| Crystal | Symmetry | Theory | Electronic density of states at the Fermi level N(EF) [per eV per atom] |
|---|---|---|---|
| Tm3Co2Ge4 | C2/m | r2SCAN meta-GGA | 0.46 |
| In15Sn4Bi | P4/mmm, #123 | r2SCAN meta-GGA | 0.48 |
| Hf3MnCo2 | P4/mmm | r2SCAN meta-GGA | 0.50 |
| Y6HfS8 | Fm-3m, #225 | r2SCAN meta-GGA | 0.43 |
| ScFe4As12 | Im-3, #204 | r2SCAN meta-GGA | 0.25 |
| CaLa5Zn4 | P4/mmm, #123 | r2SCAN meta-GGA | 0.89 |
| MnCu7Al4 | P-1, #2 | r2SCAN meta-GGA | 0.29 |
| VNi9Zn2 | P4/mmm, #123 | r2SCAN meta-GGA | 0.55 |
| Ti2V4Al3C3 | C2/c, #15 | r2SCAN meta-GGA | 0.42 |
| Y5PtZn4 | P4/mmm, #123 | r2SCAN meta-GGA | 0.76 |
| BaY4Zn5 | P4/mmm, #123 | r2SCAN meta-GGA | 0.83 |
| RbLuCuTe3 | Cmcm, #63 | r2SCAN+rVV10 | 0.48 |